Computed values

Task: estimate the DFT-r2SCAN result for a Zn atom (bonded to 4 O; 3.50 Å from the defect) at interstitial H (charge +1; as a hydroxyl; nearest metals Zn at 2.4 Å, In at 2.6 Å, Ga at 2.6 Å, In at 2.8 Å and In at 2.9 Å) in a-InGaZnO4 obtained at a quenching rate of 270 K ps⁻¹ (remark: such values missed their lab check; a learned potential made the glass).
Answer: ⁶⁷Zn quadrupole coupling constant (C_Q) -21.4 MHz and asymmetry ηQ of the quadrupole coupling tensor 0.65

Q: What does rev-vdW-DF2//r2SCAN+rVV10 give for the reaction N-H* + Zr(NMe2)4 → N-Zr(NMe2)3* + HNMe2 (first ligand exchange) on α-cristobalite SiO2(101) with 4.9 NH2/nm² (1.63 nm² cell) (remark: r2SCAN+rVV10 missed its lab check on barriers; the surface is metastable, as it has a lower form)?
A: The activation barrier from the adsorbed state is 0.45 eV, the relative energy of the transition state (zero = separated reactants) is -0.37 eV, the reverse reaction barrier relative to the adsorbed product state is 0.82 eV and the maximum uphill energy along the full pathway through desorption, from any state to any later one is 0.93 eV.

Q: What does DFT-r2SCAN give for the 14 non-hydroxyl O atoms (those within 4 Å of the defect) at interstitial H (charge +1; as a hydroxyl; nearest metals Ga at 2.4 Å, Ga at 2.5 Å, Ga at 2.8 Å, Ga at 2.8 Å and In at 3.2 Å) in amorphous multicomponent oxide with In, Ga and Zn cations in a mole ratio of 2:3:1 (remark: not checked against measurements; a learned potential made the glass; without the cell's charged background, about 0.2 eV higher per unit of positive charge)?
A: The mean O 1s binding energy shift in the initial-state approximation, relative to the same atoms without the defect is 0.14 eV.

Q: What does rev-vdW-DF2 give for HBr on I-precovered Mo(110) (6.2 I/nm²) (1.12 nm² cell) (remark: this method missed its lab check on clean surfaces)?
A: The Ead (negative = bound) is -0.25 eV and the change in adsorbate binding energy from the clean surface (positive = weakened, negative = strengthened) is 0.27 eV.

Q: What does PBEsol on HSE06 geometries give for a substitutional Cr impurity at the Hf site (Cr_Hf) in monoclinic HfO2 (P2_1/c) (charge +1, spin 1/2, about C1 symmetry, nucleus: Cr with 6 O at 1.64 to 2.22 Å, part of the defect and with the most spin) (remark: not checked against measurements)?
A: The chromium-53 nuclear quadrupole coupling constant (NQCC) is -24.0 MHz.

Task: estimate the transition-state theory on HSE06-D3(BJ)//r2SCAN+rVV10 with a ωB97M-V cluster correction result for the etch step (*Si)2(*SiCl)SiCl + HCl(g) → (*Si)2SiCl2 + *SiHCl (HCl breaking the Si-Si dimer bond; biaxially strained by +2%) on Si(100)-(2×1):Cl with one Cl per dimer atom (1.23 nm² cell) (remark: r2SCAN+rVV10 missed its lab check on barriers; a lower path may exist).
Answer: log10 of the elementary-step rate per free surface site in s⁻¹ from the gas at p = 1 Torr and T = 25 °C -26.0, log10 of the elementary-step rate per free surface site in s⁻¹ from the gas at p = 1 Torr and T = 250 °C -13.7, log10 of the elementary-step rate per free surface site in s⁻¹ from the gas at p = 1 Torr and T = 600 °C -7.0 and log₁₀[k(25 °C)/s⁻¹] for reaction from the adsorbed complex -19.9

Task: estimate the HSE06 ΔSCF on r2SCAN geometries result for the H-F pair (H_i–F_O) in α-Al2O3 (charge 0, atom: Al with 1 H at 1.73 Å, 5 O at 1.85 to 2.11 Å and 1 F at 2.16 Å, 1.7 Å from the defect) (remark: such values missed their lab check, which had only other elements).
Answer: Al 2p core-level shift relative to the perfect crystal 0.09 eV

Q: What does transition-state theory on RPBE//r2SCAN+rVV10 give for the etch step *RuO + *Cl → RuOCl(g) (the Ru is an adatom, and takes Cl from the terrace) on Ru(0001) with 1.0 Cl per nm² on its terrace (1.01 nm² cell) (remark: not checked against measurements; a higher saddle may lie on the way; the products lie above the transition state)?
A: The log10 of the rate constant of the barrier-crossing step at 25 °C, with k in s⁻¹ is 5.9, the log10 of the rate constant of the barrier-crossing step at 250 °C, with k in s⁻¹ is 9.0 and the log10 of the rate constant of the barrier-crossing step at 600 °C, with k in s⁻¹ is 10.6.

Task: estimate the DFT-r2SCAN result for an In atom (bonded to 5 O; 2.61 Å from the defect) at an O vacancy (charge +2; the missing O was bonded to 4 In; nearest metals In at 2.1 Å, In at 2.3 Å, In at 2.6 Å, In at 2.7 Å and Zn at 3.0 Å) in amorphous In-Zn oxide (In:Zn = 1:1) (remark: such values missed their lab check, which had only other elements; a learned potential made the glass; includes a lasting rearrangement of the glass).
Answer: C_Q(¹¹⁵In) 209 MHz and asymmetry ηQ of the quadrupole coupling tensor 0.05

Task: estimate the harmonic transition-state theory on rev-vdW-DF2 result for HN(CH3)2* ⟶ N(CH3)2* + H* at the Si-terminated (011) facet of IrSi (lattice constants b < a < c) (remark: this method missed its lab check on barriers).
Answer: log10 of the forward rate constant in s⁻¹ at 200 °C 6.9, log10 of the forward rate constant in s⁻¹ at 300 °C 8.0, log10 of the forward rate constant in s⁻¹ at 400 °C 8.8, log10(k_rev/s⁻¹) at 300 °C, per site at unit coverages 7.5 and log10 of the probability of reaction per surface impingement from the gas at 300 °C 0.0

Q: What does CCSD(T)//ωB97X-D3(BJ) give for the gas-phase reaction e + NbOF3 → NbF3 + O⁺ + 2e (remark: not checked against measurements; a large triples correction; a ground state's spin is unsure)?
A: The Eth (thermochemical, 0 K) is 21.39 eV.

Q: What does r2SCAN+rVV10 give for a free-standing (010) film of 6 cation layers cut from monoclinic (P21/c) ZrO2 (bare) (remark: the same calculation in HSE06 missed its lab check; the k-mesh can miss a band edge)?
A: The depth of the bulk valence band maximum below the average of the two surface vacuum levels is 8.08 eV.

Task: estimate the r2SCAN-D4//PBE0-D3(BJ) result for the gas-phase reaction CH2CHCHO → CH2CH + HCO (remark: not checked against measurements).
Answer: reaction enthalpy at 298 K 382.7 kJ/mol

Q: What does DFT-r2SCAN give for the H-B pair (H_i–B_Si) in β-Si3N4 (P6_3/m) (charge 0, C1 symmetry, local vibrational mode: the 4th highest of 4, in a phonon gap) (remark: its lab check passed, but had no case like this; may lie within the host's longitudinal optical band)?
A: The change in harmonic wavenumber upon deuteration at the defect's H site is -13.4 1/cm and the H/D wavenumber ratio in the harmonic approximation on deuteration of the defect is 1.018.

Q: What does transition-state theory on ωB97M(2)//PBE0-D3(BJ) give for the gas-phase reaction SiHMe(OEt)2 + NH3 → SiH(NH2)(OEt)2 + CH4 (remark: not checked against measurements; the barrier from the reactants' complex may be much higher)?
A: The base-10 logarithm of the per-molecule reaction rate in s⁻¹ at 200 °C and p(co-reactant) = 100 Pa is -21.2, the base-10 logarithm of the per-molecule reaction rate in s⁻¹ at 300 °C and p(co-reactant) = 100 Pa is -17.3 and the base-10 logarithm of the per-molecule reaction rate in s⁻¹ at 400 °C and p(co-reactant) = 100 Pa is -14.5.

Q: What does scalar-relativistic PBE0 give for the N + Cs system (two neutral atoms in free space) (lowest electronic state found, head-on collision, by centre-of-mass energy) (remark: not checked against measurements)?
A: The minimum interatomic separation R_min in a collision at 1 eV is 1.745 angstrom, the minimum interatomic separation R_min in a collision at 3 eV is 1.571 angstrom, the minimum interatomic separation R_min in a collision at 10 eV is 1.368 angstrom, the minimum interatomic separation R_min in a collision at 30 eV is 1.164 angstrom, the minimum interatomic separation R_min in a collision at 100 eV is 0.922 angstrom and the minimum interatomic separation R_min in a collision at 300 eV is 0.682 angstrom.